{"formula": "Mo2VSe5Te", "sg": "Cm", "case": "2D form, 1 layer", "xc": "HSE12s", "theoretical band gap [eV]": 0.48}
{"formula": "(11-20)-oriented Hf2NiCu3Ga2 surface", "sg": "P3m1", "case": "10.3 Å film", "xc": "HSEsol", "theoretical band gap [eV]": 0.00}
{"formula": "(11-20)-oriented ordered Cs0.25Rb0.75Au surface", "sg": "R-3m", "case": "11.5 Å film", "xc": "HISS", "theoretical band gap [eV]": 1.23}
{"formula": "Hf4Zr3Ti", "sg": "Pmn21", "xc": "HSE06 hybrid DFT", "theoretical band gap [eV]": 0.00}